First-principles data

Formula, Symmetry, System, Theory, Remark, Result
Ta15Ru, Pm-3m, at 5 GPa, GGA-PBEsol, -, density of states within about 0.4 eV of the Fermi energy 1.121 states/eV per atom
Cu4AgGa, Cmmm, -, HSE, without LO-TO splitting, highest optical phonon frequency at Γ 214 1/cm
Zr2Ir3CuSi4, P-4m2, -, GGA-PBEsol, -, formation energy per atom -0.82 eV per atom
CoRhPtNi, Pmmm, -, OFR2, doubtful: it includes the strain energy of another functional's geometry, formation energy per atom -0.02 eV per atom
HfZrPtS6, P3m1, -, r2SCAN+D3(BJ), -, cell volume per atom 21.1 A^3/atom
C10H8Cl2F2N2Pt, P-1, -, r2SCAN+D3(BJ), -, electron band mass 2.43 m_e
TiNb5Ir2, P-4m2, -, SevenNet-l3i5 (machine-learned potential), -, compression modulus 217 GPa
Pb2Hg3S4Se, Imm2, -, GGA-PBEsol, -, theoretical E_gap 0.63 eV